DFT results

* Ta$_{5}$Ti$_{3}$ intermetallic (Im$\bar{3}$m): GGA-PBEsol (remark: without LO-TO splitting) ω$_{max}$(Γ) 220 cm^-1